Relaxed structures from a DFT study of a vacancy of O next to a vacancy of Si in ZrSiO4 (I41/amd)

They can include metastable forms, forms that only their symmetry keeps from distorting, and reference structures, such as a clean host or a free molecule. Many lattices were held, and may come from another functional. Learned potentials proposed many of the starting structures, and made any amorphous part.

A supercell with the defect (119 O, 29 Si and 30 Zr atoms, charge -1, net moment 1 μB), relaxed in HSE06:
178
Lattice="-9.9342 3.3114 -8.982 3.3114 9.9342 8.982 9.9342 -3.3114 -8.982" pbc="T T T"
O -0.018 0.446 -16.807
Si -0.004 1.667 -15.732
O -1.218 1.663 -14.659
O 1.215 1.664 -14.655
Zr -3.313 1.507 -14.236
O 3.298 -0.442 -13.816
O -0.01 3.751 -13.131
Zr -0.022 1.647 -12.73
O -4.537 1.628 -12.3
O -2.094 1.639 -12.312
O 2.08 1.664 -12.31
O 2.056 4.961 -11.621
Zr 6.612 -1.64 -11.26
Si -3.309 1.649 -11.237
Si 3.292 1.663 -11.228
Zr -0.021 4.988 -11.199
O 0.004 0.468 -10.808
O -6.622 2.881 -10.809
O -0.011 2.911 -10.775
O 3.305 0.449 -10.151
O -3.303 2.886 -10.168
O 3.288 2.88 -10.148
O 3.312 7.063 -10.14
Si 0 1.672 -9.728
Si 6.619 1.667 -9.734
Zr -3.311 4.965 -9.721
Zr 3.29 4.972 -9.707
O 5.399 -1.576 -9.373
O 7.843 -1.577 -9.367
O -5.404 4.968 -9.311
O 5.392 4.966 -9.3
O -1.218 5.052 -9.242
O 1.204 5.054 -9.24
O 5.399 1.661 -8.662
O 1.225 8.306 -8.681
O -1.207 1.653 -8.637
O 1.216 1.658 -8.645
Si 6.618 -1.548 -8.305
Zr -3.32 1.635 -8.245
Zr 3.319 1.648 -8.233
Si -6.623 4.966 -8.235
Zr 3.299 8.279 -8.225
Si -0.007 5.056 -8.15
O 3.314 -0.435 -7.811
O -3.311 3.747 -7.815
O 3.302 3.749 -7.812
O -3.333 6.181 -7.807
O 3.321 6.182 -7.803
O 6.617 -0.387 -7.188
O -6.626 3.749 -7.159
O 6.634 3.752 -7.159
O -6.616 6.178 -7.151
O 6.634 6.182 -7.171
O -0.003 3.761 -7.145
O -0.004 6.208 -6.959
Zr 0.002 1.614 -6.762
Zr 6.629 1.645 -6.714
Si -3.317 4.961 -6.734
Si 3.314 4.963 -6.73
Zr -0.006 8.476 -6.742
O -4.532 1.667 -6.324
O -2.082 1.665 -6.316
O 2.088 1.66 -6.312
O 4.523 1.673 -6.32
O 8.724 1.66 -6.318
O -2.091 8.217 -6.317
O 2.076 8.23 -6.324
O -4.526 8.285 -6.306
O 4.506 8.289 -6.316
O 2.09 4.949 -5.655
O -4.531 4.964 -5.652
O -2.094 4.957 -5.654
O 4.532 4.961 -5.656
O 8.733 4.968 -5.666
Si -3.311 1.661 -5.254
Zr 6.639 4.963 -5.253
Si 3.311 1.661 -5.239
Si 9.933 1.651 -5.232
Zr 0.001 4.8 -5.231
Zr -6.639 4.957 -5.241
Si -3.299 8.275 -5.235
Si 3.281 8.278 -5.232
O -0.027 9.476 -5.054
O 0.006 0.409 -4.823
O 6.625 0.44 -4.822
O 0.006 2.821 -4.828
O 6.634 2.88 -4.808
O -6.644 7.051 -4.81
O 6.612 7.059 -4.839
O 3.315 0.441 -4.164
O -3.301 2.881 -4.175
O 3.305 2.878 -4.159
O 9.93 2.872 -4.154
O 3.299 7.047 -4.176
O -3.322 7.06 -4.157
O -3.313 9.49 -4.156
O 3.294 9.509 -4.178
Zr 9.938 4.971 -3.757
Si 6.602 8.274 -3.751
Si 0.008 1.601 -3.736
Si 6.628 1.643 -3.744
Zr -3.334 4.981 -3.74
Zr 3.333 4.987 -3.735
Si -6.67 8.263 -3.729
O -1.194 5.031 -3.374
O 1.197 5.008 -3.377
O -5.423 4.967 -3.326
O 5.415 4.962 -3.327
O 7.846 4.972 -3.331
O -1.216 1.639 -2.685
O 1.226 1.64 -2.673
O 5.409 1.663 -2.663
O -5.459 8.271 -2.651
O 5.411 8.276 -2.663
O 7.846 8.279 -2.704
O 7.838 1.662 -2.644
O -1.326 8.267 -2.457
O 1.274 8.251 -2.505
Zr 3.326 1.655 -2.251
Si 0.005 4.995 -2.26
Si 6.631 4.965 -2.249
Zr -3.383 8.29 -2.238
Zr 3.175 8.285 -2.225
O -3.295 3.775 -1.854
O 3.301 3.743 -1.826
O 9.927 3.773 -1.834
O -3.349 6.186 -1.836
O 3.315 6.164 -1.825
O 9.932 6.208 -1.841
O -3.359 10.387 -1.825
O 0.008 3.743 -1.224
O 6.623 3.749 -1.168
O 6.631 6.181 -1.174
O 0.01 6.157 -1.145
O 0.01 10.407 -1.141
Zr 0.123 8.287 -0.869
Zr 0.001 1.668 -0.759
Si 9.931 4.995 -0.76
Zr 6.603 8.279 -0.785
Si 3.313 4.959 -0.743
Si -3.326 11.599 -0.749
O -2.089 8.272 -0.362
O 2.097 1.66 -0.332
O 4.573 8.268 -0.295
O 2.137 8.278 -0.22
O -2.094 4.973 0.317
O 2.102 4.958 0.343
O 4.533 4.955 0.333
O 8.708 4.99 0.307
O -4.539 11.603 0.336
O -2.107 11.597 0.326
Zr -0.002 4.994 0.744
Zr 6.626 4.963 0.749
Si -3.291 8.273 0.73
Si 3.379 8.261 0.788
O 0.004 2.88 1.147
O 0.022 7.046 1.181
O 6.649 7.053 1.167
O 0.02 9.518 1.186
O 9.934 7.129 1.677
O 3.365 7.044 1.866
O 3.368 9.483 1.86
Si 0.018 8.28 2.226
Si 6.63 8.275 2.24
Zr -3.327 11.586 2.241
Zr 3.312 4.955 2.258
O 1.222 4.957 2.678
O 1.23 8.275 3.323
O 5.418 8.267 3.329
O 7.841 8.276 3.318
Zr 3.322 8.251 3.759
O 3.283 6.169 4.183
O 0.003 10.377 4.802
Zr 6.639 8.274 5.235
O 2.095 8.274 5.668
O 4.528 8.271 5.659
Si 3.315 8.277 6.743
O 3.32 9.503 7.808
